r²SCAN+rVV10 gives HBr/β-Si3N4(10-10) (4.5 molecules nm⁻² adsorbed on the clean surface) (1.32 nm² cell) (remark: a rebuilt layer, which a real surface needn't reach; from a provisional projection) a mean ICOHP of the intact Si–N back bonds before modification, for surface Si bonded to 1 Br of the added atoms of -9.27 eV and a mean ICOHP of remaining silicon–nitrogen back bonds after the modification at surface Si attached to 1 added Br of -8.10 eV.